crystal & symmetry & theory & formation energy [eV/atom] \\
\hline
tetragonal Na$_2$MgF$_4$ & I4/mmm, no. 139 & r²SCAN+rVV10 & -3.3 \\